Calculated properties

## monoclinic hafnia, Ir on the Hf site, q = -2, S = 1/2, approximately C1 symmetry
r²SCAN on HSE06 geometries results
remark: this charge is never the stable one
N↑ − N↓ summed over all Hf atoms: 0.01 electrons
N↑ − N↓ summed over all Ir atoms: 0.80 electrons
N↑ − N↓ summed over all O atoms: 0.19 electrons